Calculated properties

[r2SCAN (VASP, relaxed)] Ga_Si at the a-Ti0.50Si0.50/Si contact (plane 3, site 1, 4 Si neighbours, sample 9): segregation energy relative to the bulk = -1.07 eV, ΔSBH for electrons = 0.255 eV, dopant-induced volume change = -0.714 Å^3
[DFT-HSE06] arsenic diffusion step along Si⁰-Si¹⁺-O with the Si⁰ replaced by Se (entry 27, 2.33 Å Si-Si bond, 143° Si-O-Si angle) in model A of the -1.2%-strained Si(110)–SiO2 boundary: defect formation energy relative to the atom in c-Si = 1.08 eV, E_final − E_initial for the jump = 2.09 eV, migration energy barrier = 2.19 eV
[PET-MAD (a learned potential, free layers: 2, layers: 4)] O2 on a clean Au monolayer on Nb(110) under +6.5% strain: dissociation barrier of O2 = 0.00 eV, O2 dissociative chemisorption energy = -8.07 eV
[PET-MAD (a learned potential)] Σ13(320) grain boundary in Mo with S in hole 1 and S for its roomy atom and S for its tight atom: segregation energy per point defect = -2.13 eV, volume expansion per unit boundary area = 1.16 Å
[LDA (SIESTA, on a learned potential's structure, single-ζ)] (10-11) grain boundary in ruthenium doped interstitially with oxygen at position 2: area-specific resistance = 0.5347 fΩ m²
[PET-MAD (a learned potential)] Σ3(112) GB in Mo with interstitial C (site 2) and a vacancy at the compressed site, in a 2× supercell: segregation energy per point defect = -0.91 eV, volume expansion per unit boundary area = 0.595 Å
[PET-OMATPES (a learned potential)] a Σ5(310) grain boundary in Co with S in hole 1: segregation energy per point defect = -1.90 eV, grain boundary excess energy = -0.115 J m⁻², volume expansion per unit boundary area = 0.633 Å
[RPA (VASP, free layers: 2, layers: 4)] +4%-strained nickel (111) surface with adsorbed O atoms: ΔE_ads(O, θ = 1/4 ML) = -2.19 eV, differential O adsorption energy from 1/4 to 1/2 ML = -1.52 eV
[PET-MAD (a learned potential, unrelaxed)] B_Si at the a-Ti0.50(Si,Ge)0.50/Si0.5Ge0.5 contact (sample 16, plane 3, site 1, neighbours: 2 Ge, 2 Si): segregation energy relative to the bulk = 0.179 eV
[PET-MAD (a learned potential)] Si hopping along Si²⁺-O-Si³⁺ at a Si(001)/SiO2 interface, model A (across 18: Si-O-Si 144°) at +0.7% strain: defect formation energy relative to the atom in c-Si = 4.16 eV, migration energy barrier = 0.66 eV
[PET-MAD (a learned potential, unrelaxed)] In for Si in plane 3 (site 3, with 4 Si as neighbours) at a contact of amorphous Ti0.50Si0.50 on Si, sample 3: segregation energy relative to the bulk = -0.315 eV
[PET-MAD (a learned potential, unrelaxed)] As substituting for Si in atomic layer 2 of the interface between amorphous Ti0.50Si0.50 and Si (site 2, coordinated by 1 Ti and 4 Si, sample 26): segregation energy relative to the bulk = 0.134 eV